First-principles data

rock-salt BaO in Fm-3m, wavelength: 248, thickness: 2000, diameter: 80, bias: 5, gap: HSE06, bands: semilocal, permittivity: 34 / AMSET (on r²SCAN's bands) (remark: with an input set by hand) / μ_n (photodiode) 28.9 cm²/Vs / photodiode hole mobility μ_h 8.3 cm²/Vs
HfMo2O8 in P-31c / AMSET (on r²SCAN's bands) / μ_n (photodiode) 19.6 cm²/Vs / photodiode hole mobility μ_h 1.9 cm²/Vs
In2Al3BiSb4 in R3m, wavelength: 980, thickness: 1000, diameter: 20, bias: 1, gap: HSE06, bands: hse06 / AMSET (on HSE06's bands) / μ_n (photodiode) 3060.4 cm²/Vs / photodiode hole mobility μ_h 1149.9 cm²/Vs
orthorhombic PbSn7O16 in Fmmm, wavelength: 355, thickness: 2000, diameter: 50, bias: 3, gap: HSE06, bands: semilocal, shift: 0.2 / AMSET (on r²SCAN's bands) (remark: with an input set by hand) / μ_n (photodiode) 292.9 cm²/Vs / photodiode hole mobility μ_h 14.1 cm²/Vs
tetragonal TlGaAl2As4 in I-4, wavelength: 630, thickness: 600, diameter: 10, bias: 0.5, gap: HSE06, bands: semilocal / AMSET (on r²SCAN's bands) / μ_n (photodiode) 1897.9 cm²/Vs / photodiode hole mobility μ_h 140.2 cm²/Vs
rhombohedral Tl4Ge8S3 in R-3m, wavelength: 850, thickness: 1500, diameter: 20, bias: 2, gap: G0W0, bands: hse06 / AMSET (on HSE06's bands) / μ_n (photodiode) 569.0 cm²/Vs / photodiode hole mobility μ_h 52.0 cm²/Vs
orange HgI2 in P4_2/nmc / AMSET (on r²SCAN's bands) / μ_n (photodiode) 42.8 cm²/Vs / photodiode hole mobility μ_h 5.1 cm²/Vs
cubic K2Sn2O3, wavelength: 580, thickness: 600, diameter: 10, bias: 0.5, gap: HSE06, bands: semilocal / AMSET (on r²SCAN's bands) / μ_n (photodiode) 34.8 cm²/Vs / photodiode hole mobility μ_h 208.4 cm²/Vs
α-La2W2O9 / AMSET (on r²SCAN's bands) / μ_n (photodiode) 1.2 cm²/Vs / photodiode hole mobility μ_h 2.0 cm²/Vs
trigonal Si19As4 in P3m1, wavelength: 850, thickness: 600, diameter: 5, bias: 1.2, gap: HSE06, bands: hse06 / AMSET (on HSE06's bands) / μ_n (photodiode) 1966.6 cm²/Vs / photodiode hole mobility μ_h 790.3 cm²/Vs
orthorhombic MgZnGe2As4 in P222_1 / AMSET (on r²SCAN's bands) / μ_n (photodiode) 4490.5 cm²/Vs / photodiode hole mobility μ_h 411.2 cm²/Vs
monoclinic NaBiO2 in C2/c, wavelength: 430, thickness: 400, diameter: 20, bias: 0.8, gap: HSE06, bands: semilocal / AMSET (on r²SCAN's bands) / μ_n (photodiode) 41.4 cm²/Vs / photodiode hole mobility μ_h 13.5 cm²/Vs